crystal	space group	case	theory	ωp,intra [eV]
La4GeAsTe2	P2/m	-	r2SCAN, from the optical spectrum	3.02
Y5GaTe4	I4/m	-	r2SCAN+rVV10, from the optical spectrum	3.52
Th2Rh2Cd	P4/mbm	-	r2SCAN, from the optical spectrum	3.73
Sc4Se3S2	C2/m	wavelength: 555, thickness: 200	PBEsol, from the optical spectrum	3.49
Ta2CN	P4/mmm	-	r2SCAN, from the optical spectrum	9.32
HoNiCu4	P-6m2	-	r2SCAN, from the optical spectrum	4.79
Np2C3	I-43d	-	r2SCAN, from the optical spectrum	1.18
Ca2NiPd2	Immm	-	r2SCAN, from the optical spectrum	3.41
SrMg3Ga2	C2/m	-	r2SCAN, from the optical spectrum	3.84
BaZnSn	P63/mmc	-	r2SCAN, from the optical spectrum	1.57
CaLaNi2	Amm2	-	r2SCAN, from the optical spectrum	3.47
Th2CN	R-3m	-	r2SCAN, from the optical spectrum	4.85
Ca2Au3Ga2	Cmcm	-	r2SCAN, from the optical spectrum	3.94
YFe5B2	Immm	-	r2SCAN, from the optical spectrum	4.10
Hf2Ni2P3	C2/m	-	r2SCAN, from the optical spectrum	2.65
Sc4O	Cmce	-	r2SCAN, from the optical spectrum	2.21